Simulation summary

initially bare tetragonal SrTiO3(001), SrO-ended, after adsorbing 0.8 HCl per nm², 1.21 nm² cell by RPBE//r2SCAN+rVV10 → ΔE_vac vs. the unmodified surface (referenced to the potential deep in the slab) 1.08 eV
GaN(10-10), with one OH on each top Ga and one H on each top N, after replacing 4.1 OH per nm² by Cl, 0.99 nm² cell by RPBE//r2SCAN+rVV10 → ΔE_vac vs. the unmodified surface (referenced to the potential deep in the slab) 0.92 eV
a rearranged form of bare monoclinic ZrO2(001), after replacing 0.9 O per nm² by 2 Cl each, 1.07 nm² cell by r2SCAN+rVV10 → ΔE_vac vs. the unmodified surface (referenced to the potential deep in the slab) 0.31 eV
Ge(110), each top Ge atom capped by one H, after adsorption of 2.9 HCl nm⁻², 1.36 nm² slab cell by RPBE//r2SCAN+rVV10 (remark: a rebuilt layer, which a real surface needn't reach; r2SCAN+rVV10 missed its lab check on level shifts) → ΔE_vac vs. the unmodified surface (referenced to the potential deep in the slab) 0.72 eV
I-substituted H/4H-SiC(0001̄) (one H atop each outermost C, 3.1 H per nm² replaced), 0.98 nm² slab cell by rev-vdW-DF2//r2SCAN+rVV10 (remark: on the hexagonally stacked one of this polytype's two terraces; r2SCAN+rVV10 missed its lab check on level shifts) → ΔE_vac vs. the unmodified surface (referenced to the potential deep in the slab) 0.98 eV
reconstructed fluorinated rutile TiO₂(110) surface exposing terminal and bridging F, following replacement of 2.6 O per nm² with 2 F each, 1.15 nm² slab cell by rev-vdW-DF2//r2SCAN+rVV10 (remark: a rebuilt layer, which a real surface needn't reach; sensitive to the slab's thickness) → ΔE_vac vs. the unmodified surface (referenced to the potential deep in the slab) 0.07 eV
m-WO₃(001), clean before modification, with 5.5 O nm⁻² converted to 2 F each, 1.08 nm² slab cell by r2SCAN+rVV10 (remark: a rebuilt layer, which a real surface needn't reach) → ΔE_vac vs. the unmodified surface (referenced to the potential deep in the slab) 0.95 eV
α-quartz SiO₂(0001), F coverage 9.7 nm⁻², following replacement of 4.2 O nm⁻² with 2 F per replaced O, 1.44 nm² slab cell by r2SCAN+rVV10 → ΔE_vac vs. the unmodified surface (referenced to the potential deep in the slab) 0.03 eV
initially bare Si(111), with adatoms and rest atoms (2×2), after adsorbing 10.4 Cl per nm², 1.53 nm² cell by HSE06//r2SCAN+rVV10 (remark: a rebuilt layer, which a real surface needn't reach; r2SCAN+rVV10 missed its lab check on level shifts) → ΔE_vac vs. the unmodified surface (referenced to the potential deep in the slab) 1.14 eV
hexagonal La₂O₃(0001) surface, bare to begin with, after 3.3 O per nm² were each replaced by 2 Br, 1.20 nm² slab cell by RPBE//r2SCAN+rVV10 (remark: a rebuilt layer, which a real surface needn't reach) → ΔE_vac vs. the unmodified surface (referenced to the potential deep in the slab) 1.77 eV
hydroxylated bixbyite Y₂O₃ (111) surface, bridging OH density 3.1 nm⁻², following replacement of 3.1 OH nm⁻² by Br, 1.94 nm² slab cell by RPBE//r2SCAN+rVV10 → ΔE_vac vs. the unmodified surface (referenced to the potential deep in the slab) 1.81 eV
Br-covered GaAs(110) at a coverage of 17.7 Br atoms/nm², starting from the clean surface, 1.35 nm² slab cell by HSE06//r2SCAN+rVV10 (remark: a lower structure may exist; a rebuilt layer, which a real surface needn't reach; r2SCAN+rVV10 missed its lab check on level shifts) → ΔE_vac vs. the unmodified surface (referenced to the potential deep in the slab) 0.64 eV
slab of AlN(0001) passivated with NH₂ on ¾ of its uppermost Al atoms and NH₃ on the remaining ¼, at an added HCl coverage of 2.0 per nm², 1.00 nm² slab cell by RPBE//r2SCAN+rVV10 (remark: a rebuilt layer, which a real surface needn't reach; the polar slab has an unscreened field) → ΔE_vac vs. the unmodified surface (referenced to the potential deep in the slab) 0.72 eV
diamond(111), with one H on each top C atom, after adsorbing 4.6 H per nm², 0.88 nm² slab cell by HSE06//r2SCAN+rVV10 (remark: a rebuilt layer, which a real surface needn't reach; r2SCAN+rVV10 missed its lab check on level shifts) → ΔE_vac vs. the unmodified surface (referenced to the potential deep in the slab) 0.02 eV